First-principles data

- monoclinic Mg7Si8O22(O2) (C2/m), T = 600 K: DFT-r2SCAN κ_L 2.7 W m⁻¹ K⁻¹, lattice contribution to thermal conductivity in the isotopically pure limit 2.7 W m⁻¹ K⁻¹, lattice thermal conductivity at a grain size of 100 nm 2.6 W m⁻¹ K⁻¹, lattice thermal diffusivity α_L 0.88 mm²/s, C_V 3.10 MJ/(m³ K), anharmonic phonon line width in % of frequency (heat-capacity-weighted average) 4.3
- triclinic Sc2Te5O13 (P-1), T = 300 K: r2SCAN+rVV10 κ_L 2.2 W m⁻¹ K⁻¹, lattice contribution to thermal conductivity in the isotopically pure limit 2.2 W m⁻¹ K⁻¹, lattice thermal conductivity at a grain size of 100 nm 1.7 W m⁻¹ K⁻¹, lattice thermal diffusivity α_L 0.94 mm²/s, C_V 2.31 MJ/(m³ K), anharmonic phonon line width in % of frequency (heat-capacity-weighted average) 2.6